Computed values

bare Ru(0001) surface relative to amorphous HfO2 with 6.7 OH nm⁻², initial uptake of (cyclopentadienyl)tris(dimethylamido)hafnium after the inhibitor diethyl sulfide (100 Pa; a full layer wherever it stays), P_prec = 10 Pa; transition-state theory on optB88-vdW//r²SCAN+rVV10 (no better than guessing on published processes) (remark: r2SCAN+rVV10 missed its lab check on sticking probabilities; first steps on ideal surfaces, not a film's selectivity; one patch of a glass that a learned potential made; this approach missed its lab check on selectivity; uptake on Ru(0001) is rough); log10 of the uptake rate on Ru(0001) over that on HfO2 (150 °C): -11.2; log10 of the uptake rate on Ru(0001) over that on HfO2 (250 °C): -11.2; log10 of the uptake rate on Ru(0001) over that on HfO2 (350 °C): -11.1